Within HSE06, the F-F pair (F_O–F_O) in hafnon (HfSiO4) (charge +1, spin 1/2, about C2 symmetry, nucleus: Hf with 8 O at 2.11 to 2.27 Å, 3.66 Å from the atom with the most spin, mean of 2 alike) (remark: this charge is never the stable one; the isotropic part lacks core polarization) is found to have a ¹⁷⁷Hf isotropic hyperfine parameter a_iso of 7.25 MHz and a dipolar ¹⁷⁷Hf hyperfine coupling constant T (A∥ = a_iso + 2T) of 0.52 MHz. the reaction Mo((CH3)3CNH)((CH3)3CN)(NH)* → Mo((CH3)3CNH)((CH3)3CN)N* + H* on Mo/N-terminated β-Mo2N(001) was studied in harmonic transition-state theory on RPBE//rev-vdW-DF2, where its base-10 logarithm of the forward reaction rate constant in s⁻¹ at 200 °C equals 4.9, its base-10 logarithm of the forward reaction rate constant in s⁻¹ at 300 °C equals 6.3, its base-10 logarithm of the forward reaction rate constant in s⁻¹ at 400 °C equals 7.4 and its log10 of the reverse rate constant in s⁻¹ at 300 °C, per site at unit coverages equals 4.5. Within r²SCAN, dangling bond on a Ge atom bonded to three Ge, with added SH, near the interface of Al2O3 on Ge(001) (depth 0.5 Å in the Ge, lower (001) face against Al2O3, interface 2) (remark: one site in one model; the site was built around H, so may be tight; a lower structure may be missing; not checked against measurements) is found to have a binding energy with respect to a gas-phase SH radical, positive when bound, with charge q = 0 before and after of 1.94 eV, a binding energy (positive if bound) relative to a free SH radical, Fermi level at the VBM of Ge of 1.81 eV, an energy to remove the bound SH as a free radical, with EF at mid-gap of Ge of 1.68 eV and a SH-radical binding energy, positive if bound, Fermi level at the conduction-band bottom of Ge of 1.55 eV. Within LAK on r²SCAN geometries, an O atom (bonded to 2 In and 2 Zn; 3.06 Å from the defect) at interstitial H (charge -1; as H on metal; nearest metals Zn at 1.6 Å, Zn at 2.2 Å, Zn at 2.7 Å, In at 2.8 Å and Zn at 3.0 Å) in amorphous In-Zn oxide (In:Zn = 2:1) (remark: such values missed their lab check; a learned potential made the glass; usually not the lowest form at this charge; includes a lasting rearrangement of the glass) is found to have a C_Q(¹⁷O) of 2.59 MHz. Within LAK ΔSCF on r²SCAN geometries, a Ga atom (neighbours O at 1.87, 1.92, 1.98 and 2.13 Å; H at 1.63 Å; nearest metal Ga at 3.11 Å; 1.63 Å from the defect) at interstitial H (charge -1; as H on metal; nearest metals Ga at 1.6 Å, Ga at 2.0 Å, Ga at 2.9 Å, Ga at 3.0 Å and In at 3.1 Å) in a-InGaO (In:Ga = 1:2) (remark: not checked against measurements; a learned potential made the glass; usually not the lowest form at this charge; without the cell's charged background, about 0.2 eV higher per unit of positive charge) is found to have a Ga 2p core-level binding energy shift relative to the Ga average in the defect-free film of -0.43 eV. An O atom (bonded to 1 Ga and 2 Zn; 2.83 Å from the defect) at interstitial H (charge -1; as H on metal; nearest metals Zn at 1.7 Å, Ga at 1.7 Å, Ga at 2.7 Å, Zn at 2.8 Å and Zn at 3.1 Å) in amorphous Ga-Zn oxide (Ga:Zn = 1:2) was studied in r²SCAN (remark: such values missed their lab check; a learned potential made the glass; usually not the lowest form at this charge), where its C_Q(¹⁷O) equals 4.06 MHz and its quadrupolar asymmetry parameter ηQ equals 0.48. the reaction SiH3Cl* → SiH2Cl* + H* on Si-terminated NbSi2(10-12) precovered with 3.9 N(CH3)2 per nm² (1.53 nm² cell) was studied in rev-vdW-DF2 (remark: this method missed its lab check on clean surfaces' barriers; the layer rearranges into a higher form than its reference, and a lower one may exist; it binds differently on the clean surface), where its ΔETS relative to the clean surface (gas-phase reference for both) equals 0.79 eV. the reaction (CH3)3CNH2* → (CH3)3CNH* + H* on Mo(110) precovered with 5.3 I per nm² (1.12 nm² cell) was studied in harmonic transition-state theory on optB88-vdW//rev-vdW-DF2 (remark: the same calculation in rev-vdW-DF2 missed its lab check on clean surfaces' barriers; the layer rearranges into a higher form than its reference, and a lower one may exist; may be too fast, as any rise to the separated fragments isn't counted), where its base-10 logarithm of the forward reaction rate constant in s⁻¹ at 200 °C equals 3.9, its base-10 logarithm of the forward reaction rate constant in s⁻¹ at 300 °C equals 5.5 and its base-10 logarithm of the forward reaction rate constant in s⁻¹ at 400 °C equals 6.7. Within r²SCAN+rVV10//rev-vdW-DF2, the step in which adsorbed CHCHCHCHC and adsorbed O react to give adsorbed CCHCHCHC and adsorbed OH on Pt(111) (remark: the same calculation in rev-vdW-DF2 missed its lab check) is found to have a reaction barrier referenced to the separately adsorbed reactants of 1.44 eV. An O atom (bonded to 3 In; 2.76 Å from the defect) at an O vacancy with one H 2.6 Å away (charge -1; as H on metal; the missing O was bonded to 3 In; the metals nearest to the vacant site are In at 1.6 Å, In at 2.2 Å, In at 2.5 Å, In at 2.8 Å and Ga at 3.0 Å) in a-InGaO (In:Ga = 3:1) was studied in r²SCAN (remark: such values missed their lab check; a learned potential made the glass; it may ionize in a larger cell; metals trap two of the electrons, and in HSE06 such forms are almost never as stable as charge +1), where its C_Q(¹⁷O) equals 5.32 MHz and its quadrupolar asymmetry parameter ηQ equals 0.35. Within PBEsol, ZrO2:(Ba,Ta) in the polar Pca2₁ phase, on 6.25% and 12.5% of cation sites respectively (σ = 0, Zr26Ta4Ba2O64 SQS (one configuration), lowest path found for P reversal of 32 f.u., no constraint on the path) (remark: not checked against measurements) is found to have a polarization reversal barrier of 9.4 meV per formula unit. Within r²SCAN+rVV10, the reaction Hf* + 4 Cl* + SMe2(g) → Hf vacancy + HfCl4(SMe2)(g) at a top Hf atom (originally bonded to 4 O and 3 Cl) on chlorinated monoclinic HfO2(-111), with 9.2 Cl per nm² (1.31 nm² cell) (remark: not checked against measurements; includes the strain of a crowded layer; may include a rearrangement of the surface) is found to have an energy of the overall reaction per atom removed of 0.67 eV. the vapor-phase ligand metathesis of Al(CH3)2Cl with BCl3 giving Al(CH3)Cl2 and BCl2CH3 was studied in ωB97M-V//ωB97X-D3(BJ) (remark: not checked against measurements), where its Δ‡H at 298 K (singlet PES, referenced to separated reactants) equals 8.8 kJ/mol. Si2H6* → SiH3SiH2* + H* on the Si-terminated TaSi2(10-12) surface with 7.9 CH3/nm² preadsorbed (A = 1.53 nm²) was studied in optB88-vdW//rev-vdW-DF2 (remark: the same calculation in rev-vdW-DF2 missed its lab check on clean surfaces' barriers; the surface itself rearranges; the layer rearranges into a higher form than its reference, and a lower one may exist; an adsorbed state may be short-lived; the layer has a lower arrangement that the search missed; the barrier may be too low, as DFT didn't follow the whole path), where its reverse barrier height, Eb,rev, from products at infinite separation on the surface equals 1.47 eV. Within HSE06, a Si atom (bonded to 3 Si at 2.33 to 2.35 Å and 1 Ge at 2.39 Å; 3.2 Å from the defect's centre; 6.3 Å into the Si0.5Ge0.5 from the interface) at interstitial H (charge +1; 8.3 Å into the Si0.5Ge0.5 from the interface) in a stack of coherent epitaxial Si0.5Ge0.5 film on Si(001) (remark: one small model of the interface) is found to have an IAO atomic charge of silicon in the electronic ground state of 0.01 e. The W-N pair (W_Hf–N_O) in ordered Hf0.5Zr0.5O2 (Pc, No. 7) (polar orthorhombic phase, Hf and Zr in alternate (001) planes, charge -1, spin 1, on the O site with 2 Hf and 2 Zr at a mean 2.19 Å, about C1 symmetry, nucleus: Hf with 6 O at 2.06 to 2.24 Å and 1 N at 2.19 Å, 3.42 Å from the atom with the most spin) was studied in r²SCAN on HSE06 geometries (remark: hardly checked against measurements for such a metal; the isotropic part lacks core polarization), where its ¹⁷⁷Hf isotropic hyperfine parameter a_iso equals 13.2 MHz and its dipolar ¹⁷⁷Hf hyperfine coupling constant T (A∥ = a_iso + 2T) equals 0.48 MHz. Within r²SCAN+rVV10, α-PbO2-type TiO2 with 1 Gd for Ti and 1 Ta for Ti in 16 formula units (lowest arrangement found, stress-free) (remark: this method missed its lab check; the rutile cell can't hold a distortion that may lower it; the α-PbO2-type cell is partly reconstructed; these methods wrongly put other TiO2 phases below rutile; the α-PbO2-type cell's phonons weren't tested) is found to have a ΔE vs. rutile of -57.6 meV per formula unit. Within r²SCAN+rVV10, a free-standing (-111) film of 6 cation layers cut from monoclinic (P21/c) Hf0.5Zr0.5O2 (Hf and Zr in alternate planes, bare, doped with 2 Gd for Hf and 1 O vacancy per 44 Å² cell, dopants in the middle layers) (remark: not checked against measurements) is found to have a mean doping-induced bond-vector change in cation layer 1 from the surface, averaged over both faces of 0.09 Å, a mean doping-induced bond-vector change in cation layer 2 from the surface, averaged over both faces of 0.14 Å and a mean doping-induced bond-vector change in cation layer 3 from the surface, averaged over both faces of 0.28 Å. Within r²SCAN ΔSCF on HSE06 geometries, a C atom (bonded to 3 Si at 1.80 to 1.85 Å; 1.6 Å from the defect's centre; 0.9 Å into the 4H-SiC from the interface at the C face (000-1) of 4H-SiC) at interstitial H (charge -1; 0.5 Å into the amorphous SiO2 from the interface at the C face (000-1) of 4H-SiC) in a stack of SiO2/4H-SiC structure (polar faces) after nitridation (remark: atoms' shifts narrowly missed their lab check; one small model of the interface; its carriers may lie in a trap of the stack's own; the H stays a proton, with its electrons on the stack's own atoms) is found to have an EB(C 1s) − ⟨EB⟩(C 1s inside defect-free 4H-SiC) of -1.44 eV. a Ga vacancy near the In0.5Ga0.5As(110)/Al2O3 interface (distance into In0.5Ga0.5As from interface 1 of 5.0 Å, interface 1 being the upper (110) face of In0.5Ga0.5As against Al2O3, neighbours 4 As) was studied in r²SCAN (remark: one site in one model; includes a wider rearrangement of the stack; not converged with the cell's size; the same calculation in HSE06 missed its lab check), where its effective correlation energy U (negative for negative-U behavior), charge state -2 equals 0.19 eV. the reaction NH3* → NH2* + H* on Ru/Si-terminated CsCl-type RuSi(110) precovered with 6.2 N per nm² (A = 0.97 nm²) was studied in optB88-vdW//rev-vdW-DF2 (remark: the same calculation in rev-vdW-DF2 missed its lab check on clean surfaces' barriers; the surface itself rearranges), where its activation barrier relative to the adsorbed reactant equals 1.32 eV and its ΔETS relative to the clean surface (gas-phase reference for both) equals -0.45 eV. A C atom (in C5H7O2; bonded to 2 O and 2 C) of reacted acetylacetone (enol) (split into C5H7O2 (on C) and H (on C)) on bare diamond(100), with symmetric dimers (2×1) (coverage 0.99 per nm²) was studied in r²SCAN+rVV10 (remark: other products may be lower), where its carbon–oxygen bond length equals 1.44 Å, its d_min(C–C) equals 1.50 Å, its maximum C–C bond length equals 1.54 Å and its height relative to the topmost heavy atom of the surface before adsorption equals 2.3 Å. The vacancy-O pair (V_Al–O_As) in zinc-blende AlAs (defect charge of -2) was studied in r²SCAN (remark: such values missed their lab check; one k-point can split like atoms by about 0.3 eV), where its initial-state As 3d core-level binding-energy shift relative to the perfect crystal, averaged over 3 atoms 3.1 Å from the defect center equals -1.44 eV, its initial-state As 3d core-level binding-energy shift relative to the perfect crystal, averaged over 4 atoms 3.9 Å from the defect center equals -0.43 eV and its initial-state As 3d core-level binding-energy shift relative to the perfect crystal, averaged over 3 atoms 4.8 Å from the defect center equals -0.38 eV. Within PBEsol ΔSCF on HSE06 geometries, a Ge atom (bonded to 1 F at 1.82 Å and 3 Ge at 2.42 to 2.58 Å; bonded to the added F; 0.8 Å into the Ge from the interface) at a Ge dangling bond (backed by three Ge) with added F (charge 0; at the interface) in a stack of HfO2 on Ge(001) (remark: atoms' shifts narrowly missed their lab check; one small model of the interface) is found to have a ΔEB(Ge 2p) relative to the same atom in the defect-free system of 0.68 eV, a Ge 2p ΔBE, initial-state part (with defect minus without, same atom) of 0.54 eV and a core-hole screening contribution to the Ge 2p shift with respect to the same atom in the absence of the defect of 0.14 eV.